Computed values

Mg2SnZn9O12 [P31m] was studied in DFT (PBEsol), where its mixing enthalpy with respect to P3m1 MgZn₃O₄ and P3m1 SnZn₃O₄ equals 11.58 meV per atom.